We ran r2SCAN meta-GGA on Ti₄Pt₄AlGe₃ (space group #215) (remark: with most of the surface rearranged) and found that its weighted surface energy γ̄ (Wulff shape) is 1.79 J/m2, its percentage area of the main crystallographic form in the equilibrium habit is 51 %, its flatness of the Wulff polyhedron is 1, its crystal elongation from the Wulff construction is 1, its Wadell sphericity of the Wulff polyhedron is 0.96 and its 5 nm particle formation energy is -0.696 eV per atom. We ran learned potential, on a structure that it relaxed and DFT didn't on a (0001) slab of NaHf₃N₄ (space group #166) (slab: large) and found that its CO adsorption energy E_ads by machine-learned force field (MLFF-optimised geometry, not re-optimised with DFT) is -0.26 eV.